Calculated properties

r2SCAN+rVV10 predicts that Sr2CaZnN (space group P4/mmm) has an EFG Vzz (Sr) of -18.5 ×10²¹ V/m², a quadrupole asymmetry parameter for strontium of 0.03, a magnitude of the Sr quadrupole coupling constant of 136 MHz, a highest Sr NQR frequency of 22.7 MHz, an EFG Vzz (Ca) of -11.4 ×10²¹ V/m² and a quadrupole asymmetry parameter for calcium of 0.00.